{"formula": "low-density amorphous structure of InGaZnO4 at 5.24 grams per cubic centimetre", "case": "O atom (neighbours Zn at 1.92 Å (which has 4 O), In at 2.07 Å (5 O), In at 2.13 Å (4 O); 2.62 Å from the defect) at an O vacancy holding two H (charge +1; as one H on metal and a hydroxyl; the missing O was bonded to 1 In, 1 Ga and 1 Zn; nearest metals Ga at 1.7 Å, Zn at 2.0 Å, Zn at 2.9 Å, In at 3.0 Å and In at 3.6 Å)", "xc": "DFT (r2SCAN)", "remark": "a learned potential made the glass", "Ns↑ − Ns↓ in the atom's PAW sphere [electrons]": 0.011, "spin-up minus spin-down p occupancy of the atom's PAW sphere [electrons]": 0.060}
{"formula": "amorphous oxide with a metal composition of In:Ga:Zn = 2:1:2", "case": "O atom (neighbours Ga at 1.91 Å (which has 5 O), Zn at 1.92 Å (4 O), In at 2.06 Å (5 O); 2.33 Å from the defect) at interstitial H (charge 0; as H on metal; nearest metals Zn at 1.7 Å, Zn at 1.8 Å, In at 2.9 Å, In at 3.3 Å and In at 3.5 Å)", "xc": "DFT (r2SCAN)", "remark": "a learned potential made the glass; the structure isn't a minimum in HSE06; this form is never the stable one in HSE06", "Ns↑ − Ns↓ in the atom's PAW sphere [electrons]": 0.006, "spin-up minus spin-down p occupancy of the atom's PAW sphere [electrons]": 0.112}
{"formula": "gallium zinc oxide (amorphous, 1 Ga per 2 Zn)", "case": "H atom (neighbours Zn at 1.78 Å (which has 4 O), Zn at 1.81 Å (3 O), Zn at 1.98 Å (4 O); nearest O at 2.46 and 2.54 Å) at interstitial H (charge 0; as H on metal; nearest metals Zn at 1.8 Å, Zn at 1.8 Å, Zn at 2.0 Å, Zn at 2.6 Å and Ga at 2.8 Å)", "xc": "HSE06 on r²SCAN geometries", "remark": "a learned potential made the glass; the structure isn't a minimum in HSE06; this form is never the stable one in HSE06", "Ns↑ − Ns↓ in the atom's PAW sphere [electrons]": 0.185}
{"formula": "amorphous In-Ga-Zn oxide (In:Ga:Zn = 5:1:6)", "case": "In atom (neighbours O at 2.10, 2.13, 2.15 and 2.17 Å; nearest metal Zn at 3.01 Å; 2.05 Å from the defect) with the most spin in its sphere at an O vacancy (charge +1; the missing O was bonded to 1 In and 3 Zn; nearest metals Zn at 1.8 Å, In at 2.0 Å, Zn at 2.5 Å, Zn at 2.8 Å and Zn at 3.7 Å)", "xc": "DFT (r2SCAN)", "remark": "a learned potential made the glass; it may ionize in a larger cell; this form is never the stable one in HSE06", "Ns↑ − Ns↓ in the atom's PAW sphere [electrons]": 0.086, "spin-up minus spin-down p occupancy of the atom's PAW sphere [electrons]": 0.068, "l = 2 spin population in the atom's PAW augmentation sphere [electrons]": 0.012}
{"formula": "indium gallium oxide (amorphous, 1 In per 5 Ga)", "case": "In atom (neighbours O at 2.10, 2.11, 2.17, 2.22, 2.24 and 2.39 Å; nearest metal Ga at 2.88 Å; 4.55 Å from the defect) at an O vacancy (charge +1; the missing O was bonded to 1 In and 2 Ga; nearest metals Ga at 2.1 Å, In at 2.1 Å, Ga at 2.6 Å, Ga at 2.9 Å and Ga at 3.4 Å)", "xc": "HSE06 on r²SCAN geometries", "remark": "a learned potential made the glass; it may ionize in a larger cell; this form is never the stable one in HSE06", "Ns↑ − Ns↓ in the atom's PAW sphere [electrons]": 0.006, "spin-up minus spin-down p occupancy of the atom's PAW sphere [electrons]": 0.001, "l = 2 spin population in the atom's PAW augmentation sphere [electrons]": 0.000}
{"formula": "indium zinc oxide (amorphous, 1 In per 5 Zn)", "case": "Zn atom (neighbours O at 1.92, 1.93, 1.96 and 1.97 Å; nearest metal Zn at 2.79 Å; 3.03 Å from the defect) at interstitial H (charge 0; as H on metal; nearest metals Zn at 1.7 Å, Zn at 1.8 Å, Zn at 2.1 Å, Zn at 3.0 Å and Zn at 3.1 Å)", "xc": "HSE06 on r²SCAN geometries", "remark": "a learned potential made the glass; the structure isn't a minimum in HSE06; this form is never the stable one in HSE06", "Ns↑ − Ns↓ in the atom's PAW sphere [electrons]": -0.002, "spin-up minus spin-down p occupancy of the atom's PAW sphere [electrons]": -0.003, "l = 2 spin population in the atom's PAW augmentation sphere [electrons]": 0.008}
{"formula": "amorphous In-Ga-Zn oxide (In:Ga:Zn = 1:1:2)", "case": "In atom (neighbours O at 2.09, 2.16, 2.18, 2.24 and 2.34 Å; H at 2.20 Å; nearest metal Zn at 2.91 Å; 2.09 Å from the defect) at an O vacancy holding one H (charge 0; as H on metal; the missing O was bonded to 1 In, 1 Ga and 2 Zn; nearest metals Zn at 1.9 Å, Ga at 2.0 Å, In at 2.1 Å, Zn at 2.3 Å and Zn at 3.4 Å)", "xc": "HSE06 on r²SCAN geometries", "remark": "a learned potential made the glass; it may ionize in a larger cell; this form is never the stable one in HSE06", "Ns↑ − Ns↓ in the atom's PAW sphere [electrons]": 0.003, "spin-up minus spin-down p occupancy of the atom's PAW sphere [electrons]": 0.002, "l = 2 spin population in the atom's PAW augmentation sphere [electrons]": 0.001}
{"formula": "amorphous In-Ga-Zn oxide (In:Ga:Zn = 1:2:1)", "case": "O atom (neighbours Ga at 1.94 Å (which has 5 O), Zn at 2.02 Å (4 O), Ga at 2.03 Å (4 O), In at 2.31 Å (4 O); 1.83 Å from the defect) at an O vacancy holding one H (charge 0; as H on metal; the missing O was bonded to 1 In and 2 Ga; nearest metals In at 1.5 Å, Ga at 1.8 Å, Zn at 2.3 Å, Ga at 2.8 Å and Zn at 3.7 Å)", "xc": "HSE06 on r²SCAN geometries", "remark": "a learned potential made the glass; this form is never the stable one in HSE06", "Ns↑ − Ns↓ in the atom's PAW sphere [electrons]": 0.005, "spin-up minus spin-down p occupancy of the atom's PAW sphere [electrons]": 0.070}
{"formula": "amorphous oxide with a metal composition of In:Ga:Zn = 1:4:1", "case": "In atom (neighbours O at 2.08, 2.10, 2.12, 2.18, 2.21 and 2.51 Å; nearest metal Ga at 2.80 Å; 2.24 Å from the defect) at an O vacancy (charge +1; the missing O was bonded to 1 In and 2 Ga; nearest metals Ga at 1.5 Å, Ga at 1.8 Å, In at 2.2 Å, Ga at 3.4 Å and In at 3.4 Å)", "xc": "HSE06 on r²SCAN geometries", "remark": "a learned potential made the glass; this form is never the stable one in HSE06", "Ns↑ − Ns↓ in the atom's PAW sphere [electrons]": -0.002, "spin-up minus spin-down p occupancy of the atom's PAW sphere [electrons]": -0.002, "l = 2 spin population in the atom's PAW augmentation sphere [electrons]": 0.001}
{"formula": "amorphous oxide with a metal composition of In:Ga:Zn = 3:1:1", "case": "O atom (neighbours Zn at 1.93 Å (which has 4 O), In at 2.04 Å (4 O), In at 2.21 Å (5 O), In at 2.30 Å (5 O); 2.46 Å from the defect) at an O vacancy (charge +1; the missing O was bonded to 2 In and 1 Ga; nearest metals In at 1.7 Å, Ga at 2.0 Å, In at 2.3 Å, In at 3.0 Å and In at 3.4 Å)", "xc": "LAK on r²SCAN geometries", "remark": "a learned potential made the glass; it may ionize in a larger cell; this form is never the stable one in HSE06", "Ns↑ − Ns↓ in the atom's PAW sphere [electrons]": 0.008, "spin-up minus spin-down p occupancy of the atom's PAW sphere [electrons]": 0.093}
{"formula": "amorphous Ga-Zn oxide (Ga:Zn = 1:5)", "case": "H atom (neighbours Zn at 1.73 Å (which has 4 O), Zn at 1.79 Å (4 O); nearest O at 2.27 and 2.48 Å) with the most spin in its sphere at interstitial H (charge 0; as H on metal; nearest metals Zn at 1.7 Å, Zn at 1.8 Å, Zn at 2.4 Å, Zn at 2.7 Å and Zn at 3.4 Å)", "xc": "HSE06 on r²SCAN geometries", "remark": "a learned potential made the glass; the structure isn't a minimum in HSE06; this form is never the stable one in HSE06", "Ns↑ − Ns↓ in the atom's PAW sphere [electrons]": 0.195}
{"formula": "indium zinc oxide (amorphous, 1 In per 3 Zn)", "case": "O atom (neighbours Zn at 2.00 Å (which has 5 O), Zn at 2.03 Å (4 O), Zn at 2.03 Å (5 O), In at 2.11 Å (5 O); 2.57 Å from the defect) at interstitial H (charge 0; as H on metal; nearest metals Zn at 1.7 Å, Zn at 2.1 Å, Zn at 2.5 Å, Zn at 2.8 Å and Zn at 3.1 Å)", "xc": "HSE06 on r²SCAN geometries", "remark": "a learned potential made the glass; the structure isn't a minimum in HSE06; this form is never the stable one in HSE06", "Ns↑ − Ns↓ in the atom's PAW sphere [electrons]": 0.004, "spin-up minus spin-down p occupancy of the atom's PAW sphere [electrons]": 0.092}
{"formula": "indium zinc oxide (amorphous, 1 In per 1 Zn)", "case": "In atom (neighbours O at 2.07, 2.11, 2.16, 2.16 and 2.25 Å; nearest metal Zn at 2.91 Å; 5.29 Å from the defect) at an O vacancy (charge +1; the missing O was bonded to 2 In and 3 Zn; nearest metals Zn at 1.9 Å, In at 2.2 Å, Zn at 2.4 Å, Zn at 2.6 Å and In at 2.6 Å)", "xc": "HSE06 on r²SCAN geometries", "remark": "a learned potential made the glass; it may ionize in a larger cell; this form is never the stable one in HSE06", "Ns↑ − Ns↓ in the atom's PAW sphere [electrons]": 0.004, "spin-up minus spin-down p occupancy of the atom's PAW sphere [electrons]": 0.002, "l = 2 spin population in the atom's PAW augmentation sphere [electrons]": 0.001}
{"formula": "indium zinc oxide (amorphous, 1 In per 2 Zn)", "case": "Zn atom (neighbours O at 1.90, 1.90, 2.00 and 2.05 Å; nearest metal Zn at 2.54 Å; 3.83 Å from the defect) at interstitial H (charge 0; as H on metal; nearest metals Zn at 2.2 Å, In at 2.5 Å, In at 2.6 Å, In at 2.9 Å and Zn at 3.0 Å)", "xc": "HSE06 on r²SCAN geometries", "remark": "a learned potential made the glass; the structure isn't a minimum in HSE06; this form is never the stable one in HSE06", "Ns↑ − Ns↓ in the atom's PAW sphere [electrons]": 0.002, "spin-up minus spin-down p occupancy of the atom's PAW sphere [electrons]": 0.003, "l = 2 spin population in the atom's PAW augmentation sphere [electrons]": 0.002}
{"formula": "gallium zinc oxide (amorphous, 1 Ga per 1 Zn)", "case": "Ga atom (neighbours O at 1.83, 1.83, 1.85 and 1.87 Å; nearest metal Ga at 2.77 Å; 4.59 Å from the defect) at an O vacancy (charge +1; the missing O was bonded to 2 Ga and 1 Zn; nearest metals Ga at 1.8 Å, Zn at 2.0 Å, Ga at 2.7 Å, Ga at 3.5 Å and Ga at 3.6 Å)", "xc": "LAK on r²SCAN geometries", "remark": "a learned potential made the glass; this form is never the stable one in HSE06", "Ns↑ − Ns↓ in the atom's PAW sphere [electrons]": 0.001, "spin-up minus spin-down p occupancy of the atom's PAW sphere [electrons]": 0.001, "l = 2 spin population in the atom's PAW augmentation sphere [electrons]": 0.001}
{"formula": "amorphous oxide with a metal composition of In:Ga:Zn = 2:3:1", "case": "O atom (neighbours Zn at 1.93 Å (which has 4 O), In at 2.09 Å (5 O), In at 2.23 Å (6 O); H at 2.02 Å; 2.02 Å from the defect) with the most spin in its sphere at interstitial H (charge 0; as H on metal; nearest metals Zn at 1.8 Å, Ga at 2.2 Å, In at 2.5 Å, Ga at 3.2 Å and Ga at 3.4 Å)", "xc": "DFT (r2SCAN)", "remark": "a learned potential made the glass; the structure isn't a minimum in HSE06; this form is never the stable one in HSE06", "Ns↑ − Ns↓ in the atom's PAW sphere [electrons]": 0.010, "spin-up minus spin-down p occupancy of the atom's PAW sphere [electrons]": 0.278}
{"formula": "amorphous oxide with a metal composition of In:Ga:Zn = 1:3:6", "case": "H atom (neighbours In at 1.76 Å (which has 4 O), Zn at 1.91 Å (4 O); nearest O at 2.34 and 2.77 Å) at an O vacancy holding one H (charge 0; as H on metal; the missing O was bonded to 1 In and 2 Zn; nearest metals Zn at 1.8 Å, In at 2.2 Å, Zn at 2.5 Å, Zn at 2.8 Å and Zn at 3.0 Å)", "xc": "DFT (r2SCAN)", "remark": "a learned potential made the glass; it may ionize in a larger cell; this form is never the stable one in HSE06", "Ns↑ − Ns↓ in the atom's PAW sphere [electrons]": 0.003}
{"formula": "amorphous oxide with a metal composition of In:Ga:Zn = 3:2:1", "case": "In atom (neighbours O at 2.09, 2.18, 2.22, 2.22, 2.22 and 2.41 Å; nearest metal Ga at 3.26 Å; 6.27 Å from the defect) at an O vacancy holding one H (charge 0; as H on metal; the missing O was bonded to 1 In, 1 Ga and 1 Zn; nearest metals Zn at 1.9 Å, Ga at 1.9 Å, In at 2.2 Å, Ga at 3.3 Å and Ga at 3.8 Å)", "xc": "HSE06 on r²SCAN geometries", "remark": "a learned potential made the glass; this form is never the stable one in HSE06", "Ns↑ − Ns↓ in the atom's PAW sphere [electrons]": 0.004, "spin-up minus spin-down p occupancy of the atom's PAW sphere [electrons]": 0.002, "l = 2 spin population in the atom's PAW augmentation sphere [electrons]": 0.001}
{"formula": "amorphous oxide with a metal composition of In:Ga:Zn = 3:1:2", "case": "In atom (neighbours O at 2.07, 2.11, 2.15, 2.19, 2.28 and 2.54 Å; nearest metal Ga at 3.12 Å; 5.23 Å from the defect) at an O vacancy (charge +1; the missing O was bonded to 3 In; nearest metals In at 2.1 Å, In at 2.3 Å, In at 3.0 Å, Zn at 3.4 Å and Zn at 3.4 Å)", "xc": "DFT (r2SCAN)", "remark": "a learned potential made the glass; it may ionize in a larger cell; this form is never the stable one in HSE06", "Ns↑ − Ns↓ in the atom's PAW sphere [electrons]": 0.003, "spin-up minus spin-down p occupancy of the atom's PAW sphere [electrons]": 0.000, "l = 2 spin population in the atom's PAW augmentation sphere [electrons]": 0.000}
{"formula": "amorphous In-Ga-Zn oxide (In:Ga:Zn = 4:2:3)", "case": "Zn atom (neighbours O at 1.92, 1.96, 1.99 and 2.02 Å; nearest metal Ga at 3.07 Å; 2.33 Å from the defect) at an O vacancy (charge +1; the missing O was bonded to 1 In, 1 Ga and 1 Zn; nearest metals Ga at 1.9 Å, Zn at 2.3 Å, In at 2.6 Å, Zn at 3.0 Å and In at 3.5 Å)", "xc": "LAK on r²SCAN geometries", "remark": "a learned potential made the glass; it may ionize in a larger cell; this form is never the stable one in HSE06", "Ns↑ − Ns↓ in the atom's PAW sphere [electrons]": -0.002, "spin-up minus spin-down p occupancy of the atom's PAW sphere [electrons]": 0.002, "l = 2 spin population in the atom's PAW augmentation sphere [electrons]": 0.011}
{"formula": "indium gallium oxide (amorphous, 3 In per 1 Ga)", "case": "In atom (neighbours O at 2.04, 2.10, 2.16, 2.22 and 2.34 Å; nearest metal Ga at 3.16 Å; 2.38 Å from the defect) at an O vacancy (charge +1; the missing O was bonded to 3 In and 1 Ga; nearest metals Ga at 1.8 Å, In at 2.3 Å, In at 2.4 Å, In at 3.2 Å and In at 3.7 Å)", "xc": "HSE06 on r²SCAN geometries", "remark": "a learned potential made the glass; it may ionize in a larger cell; this form is never the stable one in HSE06", "Ns↑ − Ns↓ in the atom's PAW sphere [electrons]": 0.011, "spin-up minus spin-down p occupancy of the atom's PAW sphere [electrons]": 0.005, "l = 2 spin population in the atom's PAW augmentation sphere [electrons]": 0.003}
{"formula": "indium zinc oxide (amorphous, 5 In per 1 Zn)", "case": "In atom (neighbours O at 2.10, 2.15, 2.16, 2.26 and 2.50 Å; H at 2.10 Å; nearest metal Zn at 3.22 Å; 2.1 Å from the defect) at an O vacancy holding two H (charge +1; as two H on metals; the missing O was bonded to 4 In and 1 Zn; nearest metals Zn at 1.9 Å, In at 2.4 Å, In at 2.6 Å, In at 2.8 Å and In at 2.8 Å)", "xc": "LAK on r²SCAN geometries", "remark": "a learned potential made the glass; the structure isn't a minimum in HSE06; this form is never the stable one in HSE06", "Ns↑ − Ns↓ in the atom's PAW sphere [electrons]": -0.005, "spin-up minus spin-down p occupancy of the atom's PAW sphere [electrons]": 0.005, "l = 2 spin population in the atom's PAW augmentation sphere [electrons]": 0.013}
{"formula": "indium gallium oxide (amorphous, 1 In per 1 Ga)", "case": "O atom (neighbours Ga at 1.87 Å (which has 3 O), Ga at 1.88 Å (4 O), In at 2.21 Å (6 O); 2.9 Å from the defect) at an O vacancy (charge +1; the missing O was bonded to 3 In and 1 Ga; nearest metals Ga at 1.8 Å, In at 2.3 Å, In at 2.6 Å, In at 2.7 Å and Ga at 3.6 Å)", "xc": "HSE06 on r²SCAN geometries", "remark": "a learned potential made the glass; this form is never the stable one in HSE06", "Ns↑ − Ns↓ in the atom's PAW sphere [electrons]": 0.007, "spin-up minus spin-down p occupancy of the atom's PAW sphere [electrons]": 0.052}
{"formula": "indium gallium oxide (amorphous, 1 In per 2 Ga)", "case": "H atom (neighbours Ga at 1.58 Å (which has 3 O), In at 2.20 Å (5 O); nearest O at 2.69 and 2.73 Å) at an O vacancy holding one H (charge 0; as H on metal; the missing O was bonded to 2 In and 1 Ga; nearest metals Ga at 1.6 Å, In at 2.2 Å, In at 2.7 Å, Ga at 3.1 Å and Ga at 3.4 Å)", "xc": "DFT (r2SCAN)", "remark": "a learned potential made the glass; this form is never the stable one in HSE06", "Ns↑ − Ns↓ in the atom's PAW sphere [electrons]": 0.008}